Q: What does r2SCAN meta-GGA give for ordered Na₀.₂Li₀.₈F (space group Immm)?
A: The cell volume per atom is 9 Å^3/atom.

Task: estimate the r²SCANh result for Cs2PbGe (space group P-42c).
Answer: cell volume per atom 46 Å^3/atom